Q: What does r2SCAN give for interstitial Pd (Pd$_{\mathrm{i}}$) diffusion in zinc-blende Si$_{0.5}$Ge$_{0.5}$ (an ordered alloy, path: the lowest for long-range travel, charge 0) (remark: not checked against measurements)?
A: The migration energy E$_{m}$ at ΔV/V$_{0}$ = -1.5% (hydrostatic) is 0.310 eV, the migration energy E$_{m}$ at ΔV/V$_{0}$ = +1.5% (hydrostatic) is 0.319 eV, the lowest migration barrier over all orientations under -2% biaxial strain in the (001) plane is 0.298 eV, the lowest migration barrier over all orientations under +2% biaxial strain in the (001) plane is 0.314 eV, the migration energy at -1% strain under uniaxial stress along [110], most favorable orientation is 0.298 eV and the migration energy at +1% strain under uniaxial stress along [110], most favorable orientation is 0.304 eV.

Task: estimate the scalar-relativistic ωB97M-V result for an isolated system of one neutral helium atom and one neutral magnesium atom (zero of energy at infinitely separated atoms, lowest electronic state obtained) (remark: not checked against measurements).
Answer: E$_{int}$ at R = 1.2 Å 5.150 eV, E$_{int}$ at R = 1.3 Å 3.694 eV, E$_{int}$ at R = 1.4 Å 2.742 eV, E$_{int}$ at R = 1.5 Å 2.100 eV, E$_{int}$ at R = 1.6 Å 1.650 eV and E$_{int}$ at R = 1.8 Å 1.067 eV

Q: What does HSE06 give for Nb replacing Si (Nb$_{\mathrm{Si}}$) in alpha-quartz SiO$_{2}$ (most favourable atomic arrangement for each defect charge) (remark: the supercell may bias an open shell's anisotropy; not checked against measurements)?
A: The Fermi level above E$_{V}$ at which the stable charge state changes between 0 and -1, for a hydrostatic volume change of -1.5% is 6.710 eV, the Fermi level above E$_{V}$ at which the stable charge state changes between 0 and -1, for a hydrostatic volume change of +1.5% is 6.678 eV, the (0/-1) charge transition level above the VBM at -2% biaxial strain in the (001) plane is 6.773 eV, the (0/-1) charge transition level above the VBM at +2% biaxial strain in the (001) plane is 6.556 eV, the defect level E(0/-1) − E$_{v}$ in the most stable orientation, uniaxially stressed along [100] to -1% strain is 6.710 eV and the defect level E(0/-1) − E$_{v}$ in the most stable orientation, uniaxially stressed along [100] to +1% strain is 6.653 eV.

Q: What does HSE06//r2SCAN+rVV10 give for the removal of one surface atom as InCl3(g) on bixbyite-type In$_{2}$O$_{3}$(111) with 5.1 HCl per nm² adsorbed on the clean surface (1.78 nm^2 surface supercell) (remark: not checked against measurements; a rebuilt layer, which a real surface needn't reach; an upper bound)?
A: The energy cost of removal at the easiest site found, with any ligands abstracted from the surface is 2.90 eV.